* triclinic KIn3Al4Se8 in No. 1: r²SCAN+rVV10 modulus of rigidity (G) 15 GPa, Young's modulus 37 GPa
* rhombohedral NiCO3 in No. 167: r²SCAN+U modulus of rigidity (G) 77 GPa, Young's modulus 197 GPa
* rhombohedral Zn3RuSe8 in No. 148: r²SCAN modulus of rigidity (G) 46 GPa, Young's modulus 117 GPa
* tetragonal Mg2P2O7 in No. 138: r²SCAN+rVV10 modulus of rigidity (G) 9 GPa, Young's modulus 24 GPa
* hexagonal PaOs3B in No. 194: r²SCAN modulus of rigidity (G) 127 GPa, Young's modulus 329 GPa
* orthorhombic LiInSe2: r²SCAN+rVV10 modulus of rigidity (G) 14 GPa, Young's modulus 38 GPa
* CoNiPd6Si4 in P-62m: r²SCAN modulus of rigidity (G) 51 GPa, Young's modulus 140 GPa
* rhombohedral K2Na2CdSbAs in No. 160: r²SCAN modulus of rigidity (G) 7 GPa, Young's modulus 19 GPa
* orthorhombic Ti5Co2AuC5 in No. 51: GGA-PBEsol modulus of rigidity (G) 133 GPa, Young's modulus 333 GPa
* chalcopyrite GaSb0.5As0.5: r²SCAN+rVV10 modulus of rigidity (G) 41 GPa, Young's modulus 101 GPa
* rock salt CdS: r²SCAN+rVV10 modulus of rigidity (G) 40 GPa, Young's modulus 105 GPa; vs experiment: CdS (P63mc): Young's modulus 45 GPa; CdS (hexagonal, P63mc): shear modulus 15 GPa (293 K, polycrystal average from single-crystal data)
* rhombohedral Ba8CeSnIr4O24 in No. 166: r²SCAN modulus of rigidity (G) 56 GPa, Young's modulus 143 GPa
* orthorhombic CoPd17Si9 in No. 38: r²SCAN modulus of rigidity (G) 55 GPa, Young's modulus 151 GPa
* Re3Se4F in C2/m: r²SCAN+rVV10 modulus of rigidity (G) 26 GPa, Young's modulus 66 GPa
* orthorhombic AuPO3 in No. 52: r²SCAN modulus of rigidity (G) 9 GPa, Young's modulus 23 GPa
* trigonal CaCd2Cl6 in No. 162: r²SCAN modulus of rigidity (G) 14 GPa, Young's modulus 39 GPa
* triclinic Li2CrSi4O10 in No. 2: r²SCAN+U+rVV10 modulus of rigidity (G) 31 GPa, Young's modulus 73 GPa
* cubic FrK2As in No. 225: GGA-PBEsol modulus of rigidity (G) 7 GPa, Young's modulus 19 GPa
* CuB2O4 in P-1: r²SCAN+U modulus of rigidity (G) 79 GPa, Young's modulus 204 GPa
* monoclinic TeSe5 in No. 5: r²SCAN+rVV10 modulus of rigidity (G) 12 GPa, Young's modulus 31 GPa
* Ba2YGaTe5 in Cmc21: r²SCAN modulus of rigidity (G) 15 GPa, Young's modulus 40 GPa
* tetragonal ZnTiN2 in No. 115: r²SCAN modulus of rigidity (G) 65 GPa, Young's modulus 173 GPa
* cubic Cs3Fe3Ru4O16 in No. 215: r²SCAN+U modulus of rigidity (G) 18 GPa, Young's modulus 46 GPa
* hexagonal ThN in No. 187: r²SCAN modulus of rigidity (G) 50 GPa, Young's modulus 136 GPa
* orthorhombic Cr3BO6 in No. 62: r²SCAN+U modulus of rigidity (G) 123 GPa, Young's modulus 311 GPa
* Li5SbSe in I41md: r²SCAN modulus of rigidity (G) 24 GPa, Young's modulus 58 GPa
* monoclinic Pt8ReO4(PO4)(SO4)6 in No. 3: r²SCAN modulus of rigidity (G) 15 GPa, Young's modulus 38 GPa
* CdTh5Se4 in C2/m: r²SCAN+rVV10 modulus of rigidity (G) 30 GPa, Young's modulus 81 GPa
* AgBI4 in I-4: r²SCAN modulus of rigidity (G) 5.6 GPa, Young's modulus 14.4 GPa
* tetragonal Li2CuF6 in No. 136: r²SCAN modulus of rigidity (G) 18 GPa, Young's modulus 50 GPa
* orthorhombic CsIBr2 in No. 62: r²SCAN+rVV10 modulus of rigidity (G) 5 GPa, Young's modulus 14 GPa
* hexagonal FeRu2B in No. 187: r²SCAN modulus of rigidity (G) 132 GPa, Young's modulus 337 GPa